Simulation summary

Q: What does LDA give for a (001) film of CaPtH4 (about 10 Å thick (on the ordered crystal's own axes), with Cl for the outermost H)?
A: The DOS near E_F (about ±0.2 eV) is 0.236 states/eV per atom.

Task: estimate the PET-OMat-S (machine-learned potential) result for TaNi2Al3 (space group P4/mmm, No. 123) (remark: without LO-TO splitting).
Answer: ω_max(Γ) 342 cm^-1